Relaxed structures from a DFT study of Al(hfac)(CH3)2 adsorbed on Al/Cu-terminated η2-CuAl(001) (axes b < c < a)

They can include metastable forms and reference structures, such as a clean host or a free molecule. Learned potentials proposed many of the starting structures, and made any amorphous part.

A slab (Al73C7Cu66F6H7O2), relaxed in rev-vdW-DF2 with the first 96 atoms held:
161
Lattice="12.7364 0 0 -3.9308 11.6078 0 0 0 30" pbc="T T F"
Al 2.988 1.012 6
Al 9.356 1.012 6
Cu 0.957 2.48 6.026
Cu 7.325 2.48 6.026
Al 1.677 4.881 6
Al 8.045 4.881 6
Cu -0.354 6.35 6.026
Cu 6.015 6.35 6.026
Al 0.367 8.75 6
Al 6.735 8.75 6
Cu -1.664 10.219 6.026
Cu 4.704 10.219 6.026
Al 0.236 0.08 6.053
Al 6.604 0.08 6.053
Al -1.074 3.949 6.053
Al 5.294 3.949 6.053
Al -2.385 7.819 6.053
Al 3.984 7.819 6.053
Cu 3.058 3.192 7.314
Cu 9.426 3.192 7.314
Cu 1.748 7.061 7.314
Cu 8.116 7.061 7.314
Cu 0.438 10.931 7.314
Cu 6.806 10.931 7.314
Cu 5.284 1.789 7.399
Cu 11.652 1.789 7.399
Cu 3.973 5.659 7.399
Cu 10.341 5.659 7.399
Cu 2.663 9.528 7.399
Cu 9.031 9.528 7.399
Al 0.909 2.464 8.638
Al 7.277 2.464 8.638
Al -0.401 6.334 8.638
Al 5.967 6.334 8.638
Al -1.711 10.203 8.638
Al 4.657 10.203 8.638
Al 3.487 1.181 8.86
Al 9.855 1.181 8.86
Al 2.177 5.05 8.86
Al 8.545 5.05 8.86
Al 0.866 8.919 8.86
Al 7.235 8.919 8.86
Al 4.754 3.767 9.083
Al 11.123 3.767 9.083
Al 3.444 7.636 9.083
Al 9.812 7.636 9.083
Al 2.134 11.505 9.083
Al 8.502 11.505 9.083
Cu 1.69 0.572 10.321
Cu 8.059 0.572 10.321
Cu 0.38 4.442 10.321
Cu 6.748 4.442 10.321
Cu -0.93 8.311 10.321
Cu 5.438 8.311 10.321
Cu 2.605 3.039 10.406
Cu 8.974 3.039 10.406
Cu 1.295 6.908 10.406
Cu 7.663 6.908 10.406
Cu -0.015 10.777 10.406
Cu 6.353 10.777 10.406
Al 3.986 1.35 11.72
Al 10.354 1.35 11.72
Al 0.37 2.282 11.668
Al 6.738 2.282 11.668
Cu 4.707 3.75 11.694
Cu 11.075 3.75 11.694
Al 2.676 5.219 11.72
Al 9.044 5.219 11.72
Al -0.941 6.151 11.668
Al 5.427 6.151 11.668
Cu 3.397 7.62 11.694
Cu 9.765 7.62 11.694
Al 1.366 9.088 11.72
Al 7.734 9.088 11.72
Al -2.251 10.02 11.668
Al 4.117 10.02 11.668
Cu 2.086 11.489 11.694
Cu 8.455 11.489 11.694
Cu 1.75 0.593 12.982
Cu 8.119 0.593 12.982
Cu 0.44 4.462 12.982
Cu 6.808 4.462 12.982
Cu -0.87 8.331 12.982
Cu 5.498 8.331 12.982
Cu 2.666 3.059 13.067
Cu 9.034 3.059 13.067
Cu 1.355 6.928 13.067
Cu 7.723 6.928 13.067
Cu 0.045 10.798 13.067
Cu 6.413 10.798 13.067
Al 4.659 3.734 14.305
Al 11.028 3.734 14.305
Al 3.349 7.604 14.305
Al 9.717 7.604 14.305
Al 2.039 11.473 14.305
Al 8.407 11.473 14.305
Al 0.855 2.438 14.544
Al -0.463 6.315 14.547
Al 7.23 2.47 14.582
Al 5.908 6.306 14.555
Al -1.768 10.184 14.552
Al 4.632 10.186 14.581
Al 9.831 1.173 14.718
Al 0.806 8.903 14.742
Al 3.45 1.164 14.763
Al 2.111 5.031 14.77
Al 8.48 5.051 14.757
Al 7.182 8.873 14.771
Cu 2.788 9.604 16.03
Cu 7.632 0.447 16.077
Cu 5.477 1.786 16.135
Cu 11.823 1.838 16.074
Cu 4.124 5.703 16.075
Cu 10.485 5.719 16.078
Cu 9.168 9.579 16.073
Cu 1.236 0.393 16.172
Cu 6.268 4.243 16.216
Cu -0.099 4.28 16.174
Cu -1.411 8.154 16.17
Cu 4.943 8.168 16.172
Al 3.982 3.477 17.12
Al 10.293 3.489 17.094
Al 2.677 7.386 17.127
Al 9.004 7.388 17.142
Al 7.681 11.226 17.13
Cu 9.699 1.119 17.2
Cu 0.717 8.881 17.235
Cu 3.389 1.06 17.259
Al 1.353 2.584 17.297
Cu 2.014 4.987 17.283
Cu 8.356 5 17.252
Al 0.024 6.484 17.313
Al 6.355 6.477 17.328
Cu 7.001 8.895 17.291
Al -1.225 10.345 17.305
Al 7.644 2.573 17.544
Al 4.846 10.33 17.502
Al 1.638 11.251 17.534
O 2.501 11.358 19.245
O 7.61 2.15 19.441
C 3.825 10.76 19.397
H 4.776 3.251 19.468
H 3.69 1.844 19.66
F 2.919 8.554 19.696
C 8.769 1.437 19.788
C 8.775 0.079 19.893
F 10.144 3.414 19.863
C 4.561 2.36 20.093
C 3.721 9.511 20.259
H 5.737 11.229 20.322
Al 6.184 1.283 20.366
F 4.947 8.949 20.434
C 9.807 2.256 20.516
F 10.951 1.56 20.705
H 4.244 2.749 21.078
F 3.202 9.727 21.493
F 9.358 2.652 21.734
C 6.612 0.981 22.25
H 7.564 0.492 22.489
H 5.812 0.38 22.715
H 6.606 1.96 22.76

A slab (Al73C7Cu66F6H7O2), relaxed in rev-vdW-DF2 with the first 96 atoms held:
161
Lattice="12.7364 0 0 -3.9308 11.6078 0 0 0 30" pbc="T T F"
Al 2.988 1.012 6
Al 9.356 1.012 6
Cu 0.957 2.48 6.026
Cu 7.325 2.48 6.026
Al 1.677 4.881 6
Al 8.045 4.881 6
Cu -0.354 6.35 6.026
Cu 6.015 6.35 6.026
Al 0.367 8.75 6
Al 6.735 8.75 6
Cu -1.664 10.219 6.026
Cu 4.704 10.219 6.026
Al 0.236 0.08 6.053
Al 6.604 0.08 6.053
Al -1.074 3.949 6.053
Al 5.294 3.949 6.053
Al -2.385 7.819 6.053
Al 3.984 7.819 6.053
Cu 3.058 3.192 7.314
Cu 9.426 3.192 7.314
Cu 1.748 7.061 7.314
Cu 8.116 7.061 7.314
Cu 0.438 10.931 7.314
Cu 6.806 10.931 7.314
Cu 5.284 1.789 7.399
Cu 11.652 1.789 7.399
Cu 3.973 5.659 7.399
Cu 10.341 5.659 7.399
Cu 2.663 9.528 7.399
Cu 9.031 9.528 7.399
Al 0.909 2.464 8.638
Al 7.277 2.464 8.638
Al -0.401 6.334 8.638
Al 5.967 6.334 8.638
Al -1.711 10.203 8.638
Al 4.657 10.203 8.638
Al 3.487 1.181 8.86
Al 9.855 1.181 8.86
Al 2.177 5.05 8.86
Al 8.545 5.05 8.86
Al 0.866 8.919 8.86
Al 7.235 8.919 8.86
Al 4.754 3.767 9.083
Al 11.123 3.767 9.083
Al 3.444 7.636 9.083
Al 9.812 7.636 9.083
Al 2.134 11.505 9.083
Al 8.502 11.505 9.083
Cu 1.69 0.572 10.321
Cu 8.059 0.572 10.321
Cu 0.38 4.442 10.321
Cu 6.748 4.442 10.321
Cu -0.93 8.311 10.321
Cu 5.438 8.311 10.321
Cu 2.605 3.039 10.406
Cu 8.974 3.039 10.406
Cu 1.295 6.908 10.406
Cu 7.663 6.908 10.406
Cu -0.015 10.777 10.406
Cu 6.353 10.777 10.406
Al 3.986 1.35 11.72
Al 10.354 1.35 11.72
Al 0.37 2.282 11.668
Al 6.738 2.282 11.668
Cu 4.707 3.75 11.694
Cu 11.075 3.75 11.694
Al 2.676 5.219 11.72
Al 9.044 5.219 11.72
Al -0.941 6.151 11.668
Al 5.427 6.151 11.668
Cu 3.397 7.62 11.694
Cu 9.765 7.62 11.694
Al 1.366 9.088 11.72
Al 7.734 9.088 11.72
Al -2.251 10.02 11.668
Al 4.117 10.02 11.668
Cu 2.086 11.489 11.694
Cu 8.455 11.489 11.694
Cu 1.75 0.593 12.982
Cu 8.119 0.593 12.982
Cu 0.44 4.462 12.982
Cu 6.808 4.462 12.982
Cu -0.87 8.331 12.982
Cu 5.498 8.331 12.982
Cu 2.666 3.059 13.067
Cu 9.034 3.059 13.067
Cu 1.355 6.928 13.067
Cu 7.723 6.928 13.067
Cu 0.045 10.798 13.067
Cu 6.413 10.798 13.067
Al 4.659 3.734 14.305
Al 11.028 3.734 14.305
Al 3.349 7.604 14.305
Al 9.717 7.604 14.305
Al 2.039 11.473 14.305
Al 8.407 11.473 14.305
Al 7.215 2.445 14.547
Al 4.603 10.177 14.544
Al 0.85 2.437 14.555
Al -0.426 6.317 14.58
Al 5.911 6.315 14.552
Al -1.759 10.209 14.582
Al 8.484 5.033 14.742
Al 0.842 8.911 14.718
Al 3.422 1.182 14.757
Al 9.79 1.162 14.77
Al 2.124 5.004 14.77
Al 7.198 8.902 14.763
Cu 10.467 5.734 16.03
Cu 5.426 1.849 16.078
Cu 11.802 1.834 16.075
Cu 4.11 5.71 16.073
Cu -1.357 8.185 16.077
Cu 9.225 9.524 16.135
Cu 2.834 9.577 16.074
Cu 1.21 0.374 16.216
Cu 7.579 0.41 16.174
Cu -0.115 4.299 16.172
Cu 6.267 4.285 16.169
Cu 4.984 8.131 16.172
Al 3.946 3.518 17.142
Al 10.356 3.517 17.128
Al 2.623 7.356 17.13
Al 1.304 11.228 17.095
Al 7.73 11.216 17.12
Cu 8.395 5.012 17.235
Cu 0.709 8.857 17.2
Cu 3.297 1.13 17.252
Cu 9.693 1.117 17.283
Al 1.296 2.608 17.329
Al 7.703 2.615 17.313
Cu 1.944 5.026 17.291
Al 6.453 6.476 17.305
Cu 7.136 8.798 17.259
Al 5.101 10.323 17.297
Al -0.212 6.46 17.5
Al 9.317 7.381 17.535
Al -1.346 10.311 17.545
O 10.18 7.486 19.245
C -1.232 6.889 19.396
O -1.38 9.887 19.442
H 8.51 10.98 19.475
F 10.599 4.685 19.695
H 7.435 9.564 19.663
C -0.22 9.175 19.787
C -0.213 7.818 19.891
F 1.157 11.152 19.86
C 8.301 10.086 20.098
C -1.334 5.641 20.259
H 0.681 7.36 20.32
F -0.108 5.078 20.43
Al -2.805 9.018 20.368
C 0.819 9.994 20.513
F 1.962 9.296 20.702
H 7.982 10.469 21.083
F -1.85 5.856 21.494
F 0.371 10.391 21.731
C -2.372 8.722 22.252
H -1.422 8.228 22.488
H 9.563 8.129 22.724
H -2.368 9.704 22.756

A slab (Al73C7Cu66F6H7O2), relaxed in rev-vdW-DF2 with the first 96 atoms held:
161
Lattice="12.7364 0 0 -3.9308 11.6078 0 0 0 30" pbc="T T F"
Al 2.988 1.012 6
Al 9.356 1.012 6
Cu 0.957 2.48 6.026
Cu 7.325 2.48 6.026
Al 1.677 4.881 6
Al 8.045 4.881 6
Cu -0.354 6.35 6.026
Cu 6.015 6.35 6.026
Al 0.367 8.75 6
Al 6.735 8.75 6
Cu -1.664 10.219 6.026
Cu 4.704 10.219 6.026
Al 0.236 0.08 6.053
Al 6.604 0.08 6.053
Al -1.074 3.949 6.053
Al 5.294 3.949 6.053
Al -2.385 7.819 6.053
Al 3.984 7.819 6.053
Cu 3.058 3.192 7.314
Cu 9.426 3.192 7.314
Cu 1.748 7.061 7.314
Cu 8.116 7.061 7.314
Cu 0.438 10.931 7.314
Cu 6.806 10.931 7.314
Cu 5.284 1.789 7.399
Cu 11.652 1.789 7.399
Cu 3.973 5.659 7.399
Cu 10.341 5.659 7.399
Cu 2.663 9.528 7.399
Cu 9.031 9.528 7.399
Al 0.909 2.464 8.638
Al 7.277 2.464 8.638
Al -0.401 6.334 8.638
Al 5.967 6.334 8.638
Al -1.711 10.203 8.638
Al 4.657 10.203 8.638
Al 3.487 1.181 8.86
Al 9.855 1.181 8.86
Al 2.177 5.05 8.86
Al 8.545 5.05 8.86
Al 0.866 8.919 8.86
Al 7.235 8.919 8.86
Al 4.754 3.767 9.083
Al 11.123 3.767 9.083
Al 3.444 7.636 9.083
Al 9.812 7.636 9.083
Al 2.134 11.505 9.083
Al 8.502 11.505 9.083
Cu 1.69 0.572 10.321
Cu 8.059 0.572 10.321
Cu 0.38 4.442 10.321
Cu 6.748 4.442 10.321
Cu -0.93 8.311 10.321
Cu 5.438 8.311 10.321
Cu 2.605 3.039 10.406
Cu 8.974 3.039 10.406
Cu 1.295 6.908 10.406
Cu 7.663 6.908 10.406
Cu -0.015 10.777 10.406
Cu 6.353 10.777 10.406
Al 3.986 1.35 11.72
Al 10.354 1.35 11.72
Al 0.37 2.282 11.668
Al 6.738 2.282 11.668
Cu 4.707 3.75 11.694
Cu 11.075 3.75 11.694
Al 2.676 5.219 11.72
Al 9.044 5.219 11.72
Al -0.941 6.151 11.668
Al 5.427 6.151 11.668
Cu 3.397 7.62 11.694
Cu 9.765 7.62 11.694
Al 1.366 9.088 11.72
Al 7.734 9.088 11.72
Al -2.251 10.02 11.668
Al 4.117 10.02 11.668
Cu 2.086 11.489 11.694
Cu 8.455 11.489 11.694
Cu 1.75 0.593 12.982
Cu 8.119 0.593 12.982
Cu 0.44 4.462 12.982
Cu 6.808 4.462 12.982
Cu -0.87 8.331 12.982
Cu 5.498 8.331 12.982
Cu 2.666 3.059 13.067
Cu 9.034 3.059 13.067
Cu 1.355 6.928 13.067
Cu 7.723 6.928 13.067
Cu 0.045 10.798 13.067
Cu 6.413 10.798 13.067
Al 4.659 3.734 14.305
Al 11.028 3.734 14.305
Al 3.349 7.604 14.305
Al 9.717 7.604 14.305
Al 2.039 11.473 14.305
Al 8.407 11.473 14.305
Al 7.215 2.445 14.547
Al 4.603 10.177 14.544
Al 0.85 2.437 14.555
Al -0.426 6.317 14.581
Al 5.911 6.315 14.552
Al -1.759 10.209 14.583
Al 8.484 5.034 14.742
Al 0.842 8.911 14.717
Al 3.422 1.182 14.757
Al 9.79 1.162 14.77
Al 2.124 5.004 14.771
Al 7.198 8.903 14.763
Cu 10.467 5.734 16.03
Cu 5.426 1.849 16.078
Cu 11.803 1.833 16.075
Cu 4.11 5.71 16.074
Cu -1.357 8.185 16.077
Cu 9.225 9.524 16.136
Cu 2.834 9.577 16.074
Cu 1.21 0.374 16.216
Cu 7.579 0.41 16.174
Cu -0.115 4.298 16.172
Cu 6.267 4.285 16.17
Cu 4.984 8.131 16.172
Al 3.946 3.518 17.142
Al 10.356 3.517 17.127
Al 2.623 7.356 17.131
Al 1.304 11.227 17.094
Al 7.73 11.216 17.12
Cu 8.395 5.012 17.235
Cu 0.71 8.857 17.199
Cu 3.298 1.13 17.252
Cu 9.693 1.117 17.283
Al 1.297 2.607 17.329
Al 7.703 2.614 17.313
Cu 1.943 5.026 17.291
Al 6.453 6.475 17.305
Cu 7.136 8.798 17.259
Al 5.101 10.323 17.297
Al -0.212 6.46 17.501
Al 9.317 7.381 17.534
Al -1.345 10.311 17.545
O 10.179 7.485 19.245
C -1.232 6.888 19.396
O -1.38 9.886 19.441
H 8.515 10.983 19.476
F 10.599 4.683 19.696
H 7.435 9.57 19.659
C -0.222 9.173 19.79
C -0.215 7.816 19.894
F 1.15 11.152 19.865
C 8.303 10.089 20.096
C -1.336 5.64 20.259
H 0.678 7.357 20.323
F -0.11 5.078 20.434
Al -2.806 9.017 20.367
C 0.816 9.993 20.517
F 1.961 9.298 20.704
H 7.983 10.471 21.082
F -1.855 5.857 21.492
F 0.369 10.387 21.736
C -2.375 8.718 22.251
H -1.423 8.229 22.489
H 9.562 8.118 22.719
H -2.378 9.698 22.759
